First-principles data

formula  symmetry  case  theory  remark  result
monoclinic WO3  P21/c, No. 14  Na dopant on a W site (Na_W) (site 2 of 2), 1 in 8  DFT-LDA  doubtful: it includes the strain energy of another functional's geometry  substitution energy 14.5 eV
Y2IrIn  P4/mmm  (110) surface, 7.3 Å film  HISS  -  density of states within about 0.2 eV of the Fermi level 0.660 states/eV per atom
Ag2GeTe3  Cc  (010) surface, 6.7 Å film  SevenNet-0 (machine-learned potential)  -  surface energy 0.2 J/m2
Rb2CuVS4  Fddd, No. 70  -  HSE06 hybrid DFT  -  calculated widest gap near the Fermi level 2.361 eV; calculated gap between filled and empty levels 2.361 eV
MoSi2C3  P63mc, No. 186  neutral C-site vacancy (V_C) (next to 4 Si), 48-atom cell  r2SCAN meta-GGA  -  density of states within about 0.4 eV of the Fermi level 0.317 states/eV per atom
Sc2Bi2Sb2Te9  -  neutral Te-site vacancy (V_Te) (site 3 of 9) in a sheet, 30-atom cell  HSEsol  doubtful  calculated widest gap near the Fermi level 0.386 eV; calculated gap between filled and empty levels 0.386 eV
Zn4STe3  P1, No. 1  neutral Te-site vacancy (V_Te) (site 2 of 3), 32-atom cell, from the pure elements  r2SCAN meta-GGA  -  formation energy 3.4 eV
CdZn2Se3  -  neutral Zn-on-Cd antisite in a sheet, 36-atom cell  HSE06 hybrid DFT  -  electron affinity 3.5 eV